Simulation summary

Rh$_2$IrGa$_3$(103) (P4/mmm), Rh$_2$IrGa$_3$-terminated, with Rh$_2$IrGa$_3$ beneath by r²SCAN -> specific surface energy 1.31 J m⁻²
Ca$_2$Ge$_{0.125}$Si$_{0.875}$O$_4$ (Pnma), random substitutional alloy by HSE -> theoretical band-gap energy 5.84 eV
Y$_3$AlO$_6$(11$\bar{2}$0) (R$\bar{3}$), terminated by half a plane of O, with Y beneath, from the bulk band edges by r²SCAN -> CBM depth below vacuum 0.16 eV
LaTiF$_7$(100) (P2$_1$/c), F-terminated, with TiF$_4$ beneath by r²SCAN -> surface relaxation Δz of the outer F atoms (relative to the slab center, outward positive) 0.04 Å
sulvanite Cu3NbS4 (P-43m), neutral S vacancy, S-rich by r²SCAN -> formation energy without structural relaxation 4.24 eV, change in net magnetisation 0.0 μB
wurtzite BP by r2SCAN with HSE06 band edges -> p-type pinning energy E$_{pin}$(p) − E$_{VBM}$ -1.25 eV, n-type Fermi-level limit below the conduction band edge -0.94 eV
SmPt2Si2(1 0 0) slab (P4/nmm), outermost layer SmPt2Si2, subsurface SmPt2Si2 by r²SCAN -> surface relaxation Δz of the outer Sm atoms (relative to the slab center, outward positive) -0.11 Å
BaAg2PdF6 (C2/m), interstitial F, in the growth that favours it most by r2SCAN with HSE06 band edges (remark: further charges may be stable) -> charge-state 0 formation energy (E$_F$ at the VB maximum) 0.19 eV, charge-state -1 formation energy (E$_F$ at the VB maximum) 1.52 eV
Ga$_{0.75}$Fe$_{0.25}$As (F$\bar{4}$3m), random substitutional alloy by r²SCAN -> volume 22.5 Å3/atom
CaMgSi (Pnma), $\mathrm{La_{Ca}}$ center by HSE -> (+/0) charge transition level above the VBM 0.28 eV, donor ionization energy (+/0) 0.01 eV
Y$_2$(CO$_3$)$_2$(C$_2$O$_4$)·2H$_2$O(010) (Cmcm), terminated by half a plane of O, with C beneath by r2SCAN+rVV10 -> occupied surface-state energy relative to the VBM 0.48 eV, tensile surface stress τ averaged over in-plane directions 0.3 N/m
BaNi$_3$V$_2$O$_8$(OH)$_2$(01$\bar{1}$5) (R$\bar{3}$m), terminated by half a plane of Ni, with 2 O and O beneath, from the bulk band edges by r2SCAN+U -> ionization energy 5.94 eV